Simulation summary

crystal; system; method; remark; D(0 K) [eV]
reaction Mn(SiH3)(CO)5⁺(g) → Mn(CO)5⁺(g) + SiH3(g); -; ωB97M-V//ωB97X-D3(BJ); "not checked against measurements; far from the other functionals; the double hybrid and the other functionals disagree"; 1.43
gas-phase dissociation VCl3(NEt2)⁺ → VCl2(NEt2)⁺ + Cl; -; ωB97M-V//ωB97X-D3(BJ); "not checked against measurements; the double hybrid and the other functionals disagree; the ion is at best metastable"; 2.73
gas-phase dissociation VH(NHMe)3⁻ → VH(NHMe)2 + NHMe⁻; -; ωB97M-V//ωB97X-D3(BJ); "not checked against measurements; unsure, as CCSD(T) disagrees"; 3.63
gas-phase dissociation S(OiPr)2⁻ → S(OiPr)⁻ + OiPr; -; ωB97M-V//ωB97X-D3(BJ); not checked against measurements; 1.21
gas-phase dissociation NiH(iPr-amd)⁺ → NiH + iPr-amd⁺ (rearranged); iPr-amd: N,N'-diisopropylacetamidinato; ωB97M-V//ωB97X-D3(BJ); "not checked against measurements; a ground state's spin is unsure"; 1.22
the gas-phase dissociation Te(OiPr)2⁻ → Te(OiPr) + OiPr⁻; -; ωB97M-V//ωB97X-D3(BJ); not checked against measurements; 1.86
gas-phase dissociation ScCl2(NHtBu)⁻ → ScCl2 + NHtBu⁻; -; ωB97M-V//ωB97X-D3(BJ); "not checked against measurements; unsure, as CCSD(T) disagrees"; 4.56
gas-phase dissociation MnCp(CO)(NCMe)⁻ (rearranged) → MnCp(CO)⁻ + MeCN; NCMe: acetonitrile; ωB97M-V//ωB97X-D3(BJ); "not checked against measurements; a ground state's spin is unsure; the ion may have a lower form; spin-contaminated"; 0.96